Computed values

amorphous HfO2 with 6.7 OH per nm², tetrakis(dimethylamido)hafnium adsorbed on a full inhibitor layer of (3-aminopropyl)triethoxysilane (bound by APTES + H* → SiC7H18NO2* + C2H6O; 1.7 per nm²), 1.19 nm² cell, gas at 10 Pa | transition-state theory on HSE06-D3(BJ)//r2SCAN+rVV10 (remark: not checked against measurements; one patch of a glass that a learned potential made; with estimated vibrations) | log10(equilibrium coverage) of the molecularly adsorbed species at 250 °C, as a fraction of sites and with reactions neglected -6.8
bare (110) face of tungsten, pentakis(dimethylamido)tantalum adsorbed on a full inhibitor layer of butanethiol (bound by BuSH → C4H9S* + ½ H2; 6.1 per nm²), 1.48 nm² cell, gas at 10 Pa | transition-state theory on rev-vdW-DF2//r2SCAN+rVV10 (remark: not checked against measurements; with estimated vibrations) | log10(equilibrium coverage) of the molecularly adsorbed species at 250 °C, as a fraction of sites and with reactions neglected -12.1
bare TiN(100), MoCl5 adsorbed on a full inhibitor layer of CF3C2H4SH (bound by CF3C2H4SH → C3H4SF3* + ½ H2; 5.6 per nm²), less one molecule per cell,, 1.78 nm² cell, gas at 10 Pa | transition-state theory on r2SCAN+rVV10 (remark: not checked against measurements; its electronic state is in doubt; with estimated vibrations) | log10(equilibrium coverage) of the molecularly adsorbed species at 400 °C, as a fraction of sites and with reactions neglected -9.4
methylated amorphous SiO2 with 2.8 Si-CH3/nm² and 1.4 OH/nm² (model of SiOCH), Si(NCO)4 adsorbed on a full inhibitor layer of (dimethylamino)trimethylsilane (bound by SiMe3(NMe2) + H* → SiC3H9* + C2H7N; 0.7 per nm²), 1.45 nm² cell, gas at 10 Pa | transition-state theory on r2SCAN+rVV10 (remark: not checked against measurements; one patch of a glass that a learned potential made; the slab may have a lower form; with estimated vibrations) | log10(equilibrium coverage) of the molecularly adsorbed species at 250 °C, as a fraction of sites and with reactions neglected -7.2